First-principles data

[HSE06] scandium aluminum fluoride ScAlF6 (R-3): theoretical electronic band gap = 9.41 eV
[r²SCAN] Ba-Pt compound Ba2Pt (P4_2/mnm): theoretical electronic band gap = 0.00 eV
[HSE06] ordered MnAs0.25P0.75 (Pmm2): theoretical electronic band gap = 0.00 eV
[r²SCAN+rVV10] YbInBr3 (Cmcm): theoretical electronic band gap = 0.36 eV
[HSE06] Cs2SrVI6 (Fm-3m): theoretical electronic band gap = 3.67 eV
[r²SCAN] Ti-Zn-Al compound Ti6ZnAl5 (Cmmm): theoretical electronic band gap = 0.00 eV
[r²SCAN] Li10AuN3 (P-6m2): theoretical electronic band gap = 0.49 eV
[HSE06] lanthanum palladium gallium germanide LaPdGaGe2 (I-4m2): theoretical electronic band gap = 0.00 eV
[HSE06] scheelite LiHoF4 (remark: 4f levels left out): theoretical electronic band gap = 10.28 eV
[r²SCAN] Y-Ni-Cd compound Y10NiCd3 (P6_3/mmc): theoretical electronic band gap = 0.00 eV
[r²SCAN] Ru-Al compound Ru2Al9 (P2_1/c): theoretical electronic band gap = 0.00 eV
[HSE06] rubidium calcium titanium chloride RbCaTiCl6 (C2/c): theoretical electronic band gap = 2.81 eV
[HSE06] Y2Te4SO14 (P-1): theoretical electronic band gap = 4.92 eV
[HSE06] LaMn3Sc4O12 (Im-3): theoretical electronic band gap = 4.14 eV
[HSE06] CH3KO4S (P21/c): theoretical electronic band gap = 7.69 eV
[HSE06] α-PbO2-type CaCl2: theoretical electronic band gap = 7.17 eV; vs observed: CaCl2 (Pnnm): band gap 10.5 eV (single crystal, XPS and quantum yield)
[HSE06] strontium dysprosium oxide SrDy2O4 (Pnma) (remark: 4f levels left out): theoretical electronic band gap = 5.23 eV
[r²SCAN+rVV10] lithium neptunium tin chloride LiNpSn2Cl8 (P-1): theoretical electronic band gap = 1.82 eV
[r²SCAN+rVV10] ordered SrTe0.5Se0.5 (R3m): theoretical electronic band gap = 2.14 eV
[HSE06] copper osmium fluoride CuOsF6 (P-31c): theoretical electronic band gap = 0.48 eV
[r²SCAN] Mn-Pd-Cu compound MnPd3Cu2 (P-3m1): theoretical electronic band gap = 0.00 eV
[HSE06] C4N4Te (P2_12_12_1): theoretical electronic band gap = 2.25 eV
[HSE06] C3H3O3N3 (C2/c): theoretical electronic band gap = 6.55 eV
[r²SCAN] Co-Pt compound Co13Pt3 (P-6m2): theoretical electronic band gap = 0.00 eV